Calculations on the reaction Si-H* + BuSH → Si-SBu* + H2 (BuSH = butanethiol) on β-Si3N4(0001) with 6.0 Si-H and 6.0 NH per nm² (1.50 nm² cell, gas at 10 Pa) with transition-state theory on optB88-vdW//r²SCAN+rVV10 (remark: not checked against measurements) yield a log10(k$_{des}$/s⁻¹) of the gaseous product at 250 °C of 12.6.
With binary-encounter-Bethe (BEB) theory on Hartree-Fock orbitals with an ωB97M-V threshold, we obtain for gaseous InMe2(NHMe) (name: dimethyl(methylamido)indium) (remark: not checked against measurements) a total ionisation cross section σ$_{ion}$ for 50 eV electrons of 14.8 Å², a total ionisation cross section σ$_{ion}$ for 70 eV electrons of 15.7 Å², a total ionisation cross section σ$_{ion}$ for 100 eV electrons of 15.3 Å², a total ionisation cross section σ$_{ion}$ for 200 eV electrons of 12.3 Å², a total ionisation cross section σ$_{ion}$ for 500 eV electrons of 7.36 Å² and a total ionisation cross section σ$_{ion}$ for 1000 eV electrons of 4.51 Å².
Calculations on Mn$_\text{Ta}$ in rock-salt TaC with PBEsol (remark: not checked against measurements) yield an elastic dipole P, with P$_{ij}$ = P δ$_{ij}$ (positive for expansion of the host) of -7.3 eV.
Calculations on tricarbonyl(trimethylenemethane)ruthenium adsorbed on a full inhibitor layer of butyltrihydroxysilane (bound by Si(nBu)(OH)3 + H* → SiC4H11O2* + H2O; 2.8 per nm²), less one molecule per cell, on non-crystalline SiO$_{2}$ with 4.1 surface OH groups per square nanometer (1.45 nm² cell) with HSE06-D3(BJ)//r²SCAN+rVV10 (remark: not checked against measurements; one patch of a glass that a learned potential made; the slab has a lower form) yield an energy change on adsorption of the intact molecule (negative if bound) of -0.66 eV.
Calculations on the gas-phase reaction ZrH4 + HF → ZrH3F + H2 with CCSD(T)//PBE0-D3(BJ) (remark: not checked against measurements) yield a ΔH_298K for the reaction of -239.5 kJ mol⁻¹.
Calculations on the reaction SiCl2(g) + H* → SiHCl2* (insertion in a surface bond) at a surface Ge atom on H-covered Ge(001)-2×1 (2.56 nm² cell) with rev-vdW-DF2//r²SCAN+rVV10 (remark: not checked against measurements) yield an E$_{a}$ (relative to the adsorbed state) of 0.66 eV, a relative energy of the transition state (zero = separated reactants) of 0.03 eV, a reverse activation energy of 1.89 eV and an overall energy barrier (largest rise from any state to a later one) of 0.66 eV.
With optB88-vdW//r²SCAN+rVV10, we obtain for the reaction MoF6 → MoF4* + F* + F* (in which further bonds part too) on bare TiC(100) (1.21 nm² cell) (remark: r2SCAN+rVV10 missed its lab check on barriers; a lower path may exist; other bonds change too; the saddle covers only part of the step; the saddle may be that of another motion) a ΔE$_{TS}$ (vs. separated reactants) of -3.26 eV and a largest barrier from any local minimum along the path of 0.01 eV.
Calculations on an O atom (bonded to C, and to 2 W of the surface) of intact adsorbed CO2 on bare W(110) (coverage 0.88 per nm²) with RPBE ΔSCF on r²SCAN+rVV10 geometries (remark: its lab check passed, but had no case like this; at best metastable, as a reacted form is lower) yield an E$_{B}$(O 1s) (E$_{F}$ = 0, calibrated to one experimental line) of 531.35 eV.
Calculations on gas-phase CCl$_{2}$BrI fragmenting into CClBrI and atomic chlorine with B2GP-PLYP-D3(BJ)//ωB97X-D3(BJ) (remark: not checked against measurements) yield a bond dissociation energy at 0 K of 2.81 eV.
With rev-vdW-DF2, we obtain for the reaction Al(C2H5)(acac)* → Al(C2H5)* + acac* on Al-terminated θ-CuAl2(001) (acac: acetylacetonate) (remark: this method missed its lab check; DFT didn't follow the whole path) a reaction barrier measured from the adsorbed reactant of 0.87 eV.
With HISS, we obtain for interstitial H in amorphous Ga-Zn oxide (Ga:Zn = 1:5) (150-atom sample no. 4) (remark: a learned potential made the glass; not checked against measurements) a (+1/-1) transition level below the conduction band minimum (most stable site for each charge state, hydride only for charge -1) of -0.10 eV and an E$_{CBM}$ − ε(+1/-1), each charge state in its own ground-state site of -0.10 eV.
With LAK on r²SCAN geometries, we obtain for Sn-substituted GaAs (F-43m, Ga-site dopant fraction 6.25%, dopant concentration 1.4×10²¹ cm⁻³) (periodic array of neutral dopants, at the undoped r2SCAN lattice, no spin-orbit coupling) (remark: the same calculation in HSE06 missed its lab check; the sampled k-points may miss some valleys) an electron Drude effective mass of 0.253 mₑ and a bare free-carrier plasmon energy of 2.74 eV.
Calculations on the reaction of SiH$_{2}$I$_{2}$ with N$_{2}$H$_{4}$ to form SiH$_{2}$INHNH$_{2}$ and HI in the gas phase with ωB97X-D3(BJ) yield a Si-N distance (new bond, first product) of 1.71 Å, a Mayer bond order of the new Si-N bond in the first product of 1.28, a q$_{Hirshfeld}$(Si) in product 1 of 0.33 e, a newly formed H–I bond distance in product 2 of 1.61 Å and a second-product Mayer bond order for the newly created H–I bond of 0.99.
Calculations on the reaction AlH(iPr-amd)* → AlH* + iPr-amd* on Co(0001) (iPr-amd: N,N'-diisopropylacetamidinate) with r²SCAN+rVV10//rev-vdW-DF2 (remark: this method puts whole depositions too far uphill) yield a reaction energy at infinite separation of the adsorbed species of -0.31 eV.
With r²SCAN-D4//ωB97X-D3(BJ), we obtain for the gas-phase dissociation GeMe3I → GeMe3 + I (remark: not checked against measurements) a bond dissociation energy at 0 K of 3.14 eV.
With DD-PBE0 on HSE06 geometries, we obtain for the N$_\text{O}$–N$_\text{O}$ pair in indium gallium zinc oxide (InGaZnO$_{4}$) [P2/m] (Ga and Zn ordered in rows, charge +3, spin 1/2, on the O site with 2 Ga and 2 Zn at a mean 1.99 Å and the O site with 1 Ga and 3 In at a mean 2.15 Å, about Cs symmetry, nucleus: Ga with 3 O at 1.80 to 1.83 Å and 1 N at 1.98 Å, 2.47 Å from the atom with the most spin) a N↑ − N↓ in the atom's Voronoi cell of 0.050 electrons.